Calculations on Ag_Ga in beta-gallium(III) oxide (charge -2, on the Ga site with 6 O at 1.94 to 2.07 Å, atom: Ga with 6 O at 1.87 to 2.10 Å, 3.1 Å from the defect) with r²SCAN yield a Ga Bader charge q (ground state) of 2.00 e and a Bader charge difference Δq of Ga (defective minus pristine crystal) of 0.00 e.